First-principles data

Calculations on Sr incorporated on the Ba sublattice (Sr_Ba) in As2AuBaPt (No. 67) (substituted fraction x = 1/6) with MACE-MPA-0 (machine-learned potential) yield a ΔE_sub of 0.06 eV.
Calculations on Nb5Te4 (No. 87) with PET-OMat-S (machine-learned potential) yield an E_form of -0.37 eV/atom.
With optPBE-vdW, we obtain for CoPtTiW (No. 47) a calculated energy gap of 0.00 eV.
Calculations on Zn substituting for Hg (site 1 of 3) in Cd2Hg5Te7 (I-4m2) (1 in 10) with HISS yield a calculated largest Eg near the Fermi energy of 0.754 eV and a calculated energy gap between occupied and unoccupied states of 0.754 eV.
Calculations on the (11-20) surface plane of CuNiSiSr (No. 160) (10.1 Å thick film) with DFT (PBEsol) yield a vacuum work function of 3.46 eV.
With hybrid DFT (HSE06), we obtain for the (100) surface plane of Al2AsInP2 (No. 119) (8.0 Å thick film) a mean NN distance of 2.397 Å, a z_max − z_min of the slab's atomic positions of 6.482 Å and a separation of the closest pair of atoms of 2.331 Å.
With DFT (PBEsol), we obtain for the (101) surface of Hf5MnSb2 (I4/mcm) (7.3 Å film) an E_surf of 1.80 J/m2.
With DFT (PBEsol), we obtain for Zr6NO2 (Pnnm) a DOS within ~0.4 eV of EF of 0.601 states/eV per atom, a GH of 102.2 GPa, an isotropic Young's modulus in the Voigt–Reuss–Hill (VRH) scheme of 255.6 GPa, a Poisson's ratio νH in the Hill approximation of 0.250, a longitudinal wave velocity of the polycrystalline aggregate of 6.609 km s⁻¹ and a speed of sound (shear waves, polycrystal) of 3.814 km s⁻¹.
Calculations on the (11-20) surface plane of BaPd2Sb2Zr (No. 164) (9.1 Å thick film) with hybrid DFT (HSE06) (remark: doubtful: it includes the strain energy of another functional's geometry) yield an E_surf of 0.84 J/m2.
With DFT (PBEsol), we obtain for a neutral Ca vacancy in CaYPd6 (P4/mmm) (32-atom cell, from the pure elements) a formation energy of 3.93 eV.
Calculations on the (110) surface plane of FeIrRuSi (No. 216) (8.3 Å thick film) with PBEsol+DMFT yield a maximum PM-phase persistent d-shell moment of 2.822 Bohr magnetons and a largest instantaneous d-shell moment m_inst of 2.977 Bohr magnetons.
With hybrid DFT (HSE06), we obtain for GeMnNb2 (No. 40) (remark: doubtful: a missing or small moment may come from starting with too little spin, or none) a V/N of 14.8 Å^3/atom.